First-principles data

compound  symmetry  system  functional  theoretical bandgap [eV]  measured
SrSnSeO6  P312  on the lattice of CaSnSeO6  PBEsol  2.58  -
beta-cristobalite SiO2  I-42d  +4.5% biaxial strain in the (110) plane  optB88-vdW  5.44  unstrained SiO2 (quartz, P3121): band gap = 9.0 eV (approximate)